DFT results

Calculations on BaSmGe2 (Cmcm) with HSE06 yield a net magnetic moment of 1.5 μB/atom. With LDA, we obtain for triclinic barium hafnium bismuth oxide (Ba2HfBiO6) (P-1) a density of states within about 0.2 eV of the Fermi level of 0.244 states/eV per atom.